First-principles data

| formula | space group | case | functional | remark | result |
|---|---|---|---|---|---|
| clean Ru(0001) | - | N atom (in C8H24N4Ta; bonded to 2 C and Ta) of the adsorbed product of the step Ta(NMe2)5 → Ta(NMe2)4* + NMe2*, surface concentration Γ = 0.99 nm⁻² | r2SCAN ΔSCF on r2SCAN+rVV10 geometries | not checked against measurements; the product may have lower forms; the hole is probably overscreened in this small cell; a charge-transfer final state, so the main line may lie higher | core-level N 1s binding-energy shift (relative to N bonded to 2 C and Ta in gaseous Ta(NMe2)5, a mean over 5 such atoms, after adding the adsorbate-free surface's work function) 0.39 eV; final-state (screening) part of the N 1s shift (relative to N bonded to 2 C and Ta in gaseous Ta(NMe2)5, a mean over 5 such atoms, after adding the adsorbate-free surface's work function) -1.65 eV |
| In-Ga-Zn oxide (amorphous, 1:2:1 metal atomic ratio) | - | O atom (bonded to 2 Ga and 1 Zn; 3.48 Å from the defect) at an O vacancy (charge +2; the missing O was bonded to 1 In, 1 Ga and 1 Zn; nearest metals Zn at 2.4 Å, Ga at 2.8 Å, In at 2.9 Å, Ga at 3.1 Å and Ga at 3.2 Å) | r2SCAN | not checked against measurements; a learned potential made the glass; without the cell's charged background, about 0.2 eV higher per unit of positive charge; with the core hole its sign may differ | O 1s binding energy shift in the initial-state approximation, relative to the O mean in the pristine film 0.55 eV; initial-state contribution to the O 1s binding energy shift, referenced to the same atom with no defect present 0.40 eV |
| gas-phase addition Mo((CH3)3CN)2Cl2 + H2O → Mo((CH3)3CNH)((CH3)3CN)(OH)Cl2 | - | - | ωB97X-D3(BJ) | - | Hirshfeld charge of the molybdenum atom in the product 0.77 e |
| Mg3CdTe4 | P-43m | interstitial Ru, an ordered alloy | r2SCAN+rVV10 | the spin is unsure; a lower state may be missing | local magnetic moment on the Ru atom in charge state -1, within its PAW sphere 0.92 Bohr magnetons |
| diamond (C) | - | Zr_C, charge -1, spin 1/2, about D2d symmetry, nucleus: C with 4 C at 1.53 to 1.55 Å, 4.38 Å from the atom with the most spin, mean of 8 alike | r2SCAN on HSE06 geometries | - | Voronoi atomic spin population ρ 0.002 electrons |
| ferroelectric orthorhombic HfO₂ | - | Feᵢ, dopant-favourable growth limit, μ_Fe − μ_Fe(elemental) = 0 eV | r2SCAN with HSE06 band edges | a lower state may be missing; not checked against measurements | ΔEf(q = -2) with the Fermi energy at the VBM 14.85 eV; E_form (EF at midgap) 3.65 eV |
| pre-reaction complex for the gas-phase abstraction reaction GeH₄ + O → GeH₃ + OH | - | in the S = 1 spin state | PW6B95-D3(BJ)//ωB97X-D3(BJ) | not checked against measurements | enthalpy minus the summed enthalpies of the isolated reactants, all at 298 K -3.0 kJ/mol |
| Au | Fm3̄m | rhodium diffusion via vacancies, substituting for Au, as a complex with a vacant Au site | optB86b-vdW on r2SCAN geometries | not checked against measurements | Em (3D) 1.40 eV; highest saddle-point energy for solute jumps, relative to the most stable solute–vacancy pair 1.40 eV; Eb(solute–vacancy), with Eb > 0 for attraction 0.00 eV |
| HfSiO4 | I41/amd | Al on Si's site next to N on O's site, charge +1, spin 1/2, about C1 symmetry, nucleus: Hf with 8 O at 2.04 to 2.42 Å, 3.32 Å from the atom with the most spin | r2SCAN on HSE06 geometries | this charge is never the stable one | Voronoi atomic spin population ρ 0.005 electrons |
| near-interface Si-O bond (regular, non-defective) in SiO₂ on polar-face 4H-SiC, structural model 3 | - | 0.2 Å into the amorphous SiO2 from interface 1, the Si face, (0001), of 4H-SiC against SiO2, total charge 0, reaction: Si-O + H2 → Si-H + H-O | HISS | one path at one site in one model; not checked against measurements | barrier for the forward reaction 2.19 eV; reverse reaction barrier 2.07 eV; total-energy change from initial to final state 0.12 eV |
| bare (010)-oriented β-Ga₂O₃ surface | - | F atom (in F5W; bonded to W; F-W 1.86 Å) of reacted WF6 (split into F5W (on Ga and O) and F (on Ga)), surface concentration Γ = 0.73 nm⁻² | r2SCAN on r2SCAN+rVV10 geometries | the surface is metastable, as it has a lower form; other products may be lower; less sure, as electrons probably drifted into a level that the hole pulls down | Q_Bader of F (final state, incl. core-hole charge) 0.06 e; adsorbate Bader electron gain in the core-hole state (overstates charge transfer) 0.33 |
| AlAs | F4̄3m | relaxed [100] tensile loading at a fixed hydrostatic pressure of −2 GPa, stress and strain measured from equilibrium at that pressure | r2SCAN | - | transverse strain perpendicular to the loading direction and to [010] at 1% tensile strain -0.3 %; transverse strain perpendicular to the loading direction and to [010] at 2.5% tensile strain -0.7 %; transverse strain perpendicular to the loading direction and to [010] at 5% tensile strain -1.4 %; transverse strain perpendicular to the loading direction and to [010] at 7.5% tensile strain -1.9 %; transverse strain perpendicular to the loading direction and to [010] at 10% tensile strain -2.5 %; transverse strain perpendicular to the loading direction and to [010] at 12.5% tensile strain -2.8 % |